Calculated properties

Pbcn TiO2 (001) slab model (α-PbO2 prototype, 7 cation layers, no substrate), indexed with a = 4.5 Å, b = 5.5 Å, c = 4.9 Å, no adsorbates by LDA on r²SCAN+rVV10 geometries (remark: not checked against measurements; these methods wrongly put other TiO2 phases below rutile) -> energy relative to the bulk rutile (P42/mnm) phase 294.1 meV per cation, energy of the crystal that it was cut from relative to the bulk rutile (P42/mnm) phase -28.2 meV per cation